Calculated properties

Q: What does r2SCAN, from the optical spectrum give for TaNi5 (space group Cmmm)?
A: The intraband plasma frequency is 3.55 eV.

Q: What does r2SCAN's bands fitted to HSE06's (without spin-orbit coupling) give for Sr3(BO3)As (space group P63/mmc) (temperature: 900, bands: hse06, carriers: holes, doping: 19)?
A: The HSE06 bandgap used in the calculation is 2.81 eV.

Task: estimate the the bands' velocities (r2SCAN, with PBEsol's spin-orbit correction) result for CrSi2-type tantalum digermanide.
Answer: r²SCAN intraband plasma frequency with spin-orbit coupling correction, if any 3.80 eV

Task: estimate the isotropic Eliashberg theory in r2SCAN result for orthorhombic Sr₂CaRh (space group Pnma) (spin-orbit: if heavy).
Answer: Tc (iso. Eliashberg, r2SCAN, incl. any SOC correction) 0.0 K

Task: estimate the HSE06 result for tetragonal MgCd₂ZnTe₄ (space group I4̄).
Answer: theoretical lowest direct bandgap 2.06 eV

Task: estimate the r2SCAN+rVV10 result for hexagonal Ba₂RhAu (space group P6₃/mmc).
Answer: magnetization M 0.00 μ_B/atom

Task: estimate the HSE06 result for CuInSiSe4 (space group I-4).
Answer: theoretical electronic band gap 2.19 eV

Q: What does r2SCAN+rVV10 give for Cs2SnTe5 (space group I4/mcm)?
A: The calculated density is 5.37 g/cm^3, the energy above the convex hull of competing phases is -5 meV per atom and the cohesive energy is 2.88 eV atom⁻¹.

Task: estimate the r²SCAN result for Mg3BN3 (space group P63/mmc).
Answer: calculated density 2.41 g/cm^3, energy above the convex hull of competing phases 16 meV per atom and cohesive energy 4.71 eV atom⁻¹
As measured, it has a density of 2.39 g/cm³ (hexagonal, Mg3BN3(I), low-pressure phase).

Task: estimate the r2SCAN+rVV10 result for monoclinic Sc₅Se₈ (space group C2/m).
Answer: calculated density 4.47 g/cm^3, energy above the convex hull of competing phases 78 meV per atom, cohesive energy 5.11 eV atom⁻¹ and DOS at EF 0.36 per eV per atom

Q: What does r²SCAN give for alpha-tungsten monocarbide?
A: The heat of formation is -0.18 eV atom⁻¹.
When WC (P-6m2) is measured, the formation enthalpy is -40.2 kJ/mol (298 K).

Q: What does r²SCAN give for a (022̄1)-oriented surface of langasite-type barium tantalum gallium silicate?
A: The surface energy per unit area is 1.10 J/m^2.

Task: estimate the r²SCAN result for monoclinic Sc₄ZrN₄ (space group Cm).
Answer: heat of formation -1.91 eV atom⁻¹

Task: estimate the r²SCAN result for hexagonal SrAgP (space group P6₃/mmc).
Answer: heat of formation -0.89 eV atom⁻¹

Q: What does r²SCAN give for a (100)-oriented surface of cubic iron monogermanide?
A: The surface energy per unit area is 1.31 J/m^2.

Q: What does Boltzmann equation in r2SCAN give for tetragonal lithium calcium germanate (space group I4̄2m)?
A: The fraction of the phonon thermal conductivity carried by interband tunneling at room temperature (r2SCAN BTE) is 4.52 %, the ratio of maximum to minimum directional lattice thermal conductivity at room temperature from the Boltzmann transport equation with the r2SCAN functional is 1.55, the lattice thermal conductivity along the least conductive direction at room temperature (BTE, r2SCAN) is 5.67 W/(m K), the mean phonon Γ/ω at room temperature (r2SCAN BTE) is 1.87 % and the r²SCAN-calculated mean κph at room temperature is 7.74 W/(m K).